Computed values

Crystal & System & Theory & Remark & Result \\
\hline
a-InGaZnO$_4$ model prepared by cooling at 270 K/ps & In atom (bonded to 4 O; to 5 O without the defect; 1.77 Å from the defect) at an O vacancy holding one H (charge -1; as H on metal; the missing O was bonded to 1 In and 3 Zn; nearest metals In at 1.6 Å, In at 1.8 Å, Zn at 2.0 Å, Zn at 3.6 Å and In at 3.9 Å) & HSE06 on r2SCAN geometries & such values missed their lab check, which had only other elements; a learned potential made the glass; metals trap two of the electrons, and in HSE06 such forms are almost never as stable as charge +1; includes a lasting rearrangement of the glass & quadrupole coupling C_Q of ¹¹⁵In -233 MHz \\
a-In–Ga–Zn–O with cation ratio In:Ga:Zn = 2:1:1 & In atom (bonded to 5 O; 2.90 Å from the defect) at interstitial H (charge -1; as a hydroxyl; nearest metals Ga at 2.4 Å, In at 2.7 Å, In at 2.9 Å, Zn at 2.9 Å and In at 3.1 Å) & LAK on r2SCAN geometries & such values missed their lab check, which had only other elements; a learned potential made the glass; the structure isn't a minimum in HSE06; it may ionize in a larger cell; metals trap two of the electrons, and in HSE06 such forms are almost never as stable as charge +1; includes a lasting rearrangement of the glass; the sign means little, as η is near 1 & quadrupole coupling C_Q of ¹¹⁵In -122 MHz \\
a-In–Ga–Zn–O with cation ratio In:Ga:Zn = 10:1:1 & In atom (with a share of the trapped electrons; neighbours O at 2.08, 2.09, 2.18 and 2.25 Å; nearest metal In at 3.03 Å; 5.25 Å from the defect) at interstitial H (charge -1; as a hydroxyl; nearest metals In at 2.6 Å, In at 2.6 Å, In at 2.8 Å, In at 2.9 Å and In at 3.0 Å) & r2SCAN & such values missed their lab check, which had only other elements; a learned potential made the glass; it may ionize in a larger cell; metals trap two of the electrons, and in HSE06 such forms are almost never as stable as charge +1; includes a lasting rearrangement of the glass; the sign means little, as η is near 1 & quadrupole coupling C_Q of ¹¹⁵In -106 MHz; field-gradient asymmetry η 0.97 \\
a-In–Ga–Zn–O with cation ratio In:Ga:Zn = 5:1:6 & In atom (bonded to 6 O; 2.66 Å from the defect) at an O vacancy holding one H (charge -1; as H on metal; the missing O was bonded to 2 In and 2 Zn; nearest metals Zn at 1.8 Å, In at 2.0 Å, Zn at 2.3 Å, In at 2.7 Å and In at 3.7 Å) & r2SCAN & such values missed their lab check, which had only other elements; a learned potential made the glass; it may ionize in a larger cell; metals trap two of the electrons, and in HSE06 such forms are almost never as stable as charge +1 & quadrupole coupling C_Q of ¹¹⁵In 226 MHz; field-gradient asymmetry η 0.77 \\